Computed values

Q: What does optB88-vdW//rev-vdW-DF2 give for the reaction PhEt* + O* → cyclo[C(CHCH3)CHCHCHCHCH]* + OH* on Mo(111) (PhEt: ethylbenzene) (remark: the same calculation in rev-vdW-DF2 missed its lab check)?
A: The activation barrier from the separately adsorbed reactants is 0.74 eV.

Task: estimate the HSE06-D3//r2SCAN+rVV10 result for AsH3 adsorbed on 4H-SiC(0001), with one H on each top Si atom (coverage 1.02 per nm², intact) (remark: not checked against measurements).
Answer: adsorption energy (negative if bound) -0.23 eV